Crystal & Space group & Case & Method & Remark & Result \\
\hline
HfSSe & P21/m, monoclinic & 2D slab, 1 layer thick & optB88-vdW & - & calculated smallest direct gap 0.967 eV \\
LaIrIn5 & P4/mmm, tetragonal & - & r2SCAN meta-GGA & - & density of states within about 0.4 eV of the Fermi level 0.358 states/eV per atom \\
InAlS3 & P63/mmc, hexagonal & In_i^0 center, 30-atom simulation cell, with respect to the elemental phases & PET-OMat-S (machine-learned potential) & - & formation energy 1.65 eV \\
Nb2SnWS4Se4 & Pmm2, orthorhombic & - & r2SCAN meta-GGA & - & density of states within about 0.4 eV of the Fermi level 0.409 states/eV per atom \\
In3Al2AsSb4 & R3m, rhombohedral & (11-20) face, 8.9 Å slab & GGA-PBEsol & - & calculated smallest direct gap 1.067 eV \\
InAlP2 & R3m, rhombohedral & (11-20) face, 8.0 Å slab & r2SCAN meta-GGA & - & mean distance to the nearest neighbour 2.404 Å; distance between the film's outermost nuclei 6.837 Å; shortest distance between two atoms 2.308 Å \\
Al2CTe & R3m, rhombohedral & Va_C^0 center, 28-atom supercell & GGA-PBEsol & doubtful: the moment doesn't fit the electron count, so bands are partly filled on this k-mesh & net spin moment of the cell 0.659 μB; largest spin moment on one atom 0.032 μB \\
Nb2WCN2 & P3m1, trigonal & P_N center (next to 6 Nb), site fraction 1/8 & PW91 & doubtful: it includes the strain energy of another functional's geometry & substitution energy 3.14 eV \\